Simulation summary

- methylated amorphous SiO2 (a model of SiOCH), with 2.8 Si-CH3 and 1.4 OH per nm², reaction O-[C3H9Si]* + MoO2Cl2 → O-MoOCl2(O[C3H9Si])* at a full inhibitor layer of (dimethylamino)trimethylsilane (bound by SiMe3(NMe2) + H* → SiC3H9* + C2H7N; 0.7 per nm²), 1.45 nm² cell, gas at 10 Pa: transition-state theory on ωB97M-V//r²SCAN+rVV10 (remark: not checked against measurements; one patch of a glass that a learned potential made; the product can fall back, so it assumes a further step that takes 1 s; the slab may have a lower form; with estimated vibrations) log10 of the net rate per site in s⁻¹, ignoring competing reactions (250 °C) -12.5, log10 of the net rate per site in s⁻¹, ignoring competing reactions (400 °C) -11.4, log10 of the net rate per site in s⁻¹, ignoring competing reactions (550 °C) -12.1